First-principles data

RPBE gives an isolated sheet of CrTaTe4 a density of states within about 0.2 eV of the Fermi energy of 0.280 states/eV per atom, a spin polarization near EF of -38.00 % and a maximum spin magnetic moment on a single atom of 3.094 Bohr magnetons.